First-principles data

Q: What does HSE06+D3 give for C4H6N2S2Ge [Pmmn, no. 59]?
A: The cell length a is 7.572 Å, the b-axis lattice constant is 9.835 Å, the c lattice constant is 5.628 Å, the mass density is 1.734 g/cc and the mean nearest-neighbor separation is 1.230 Å.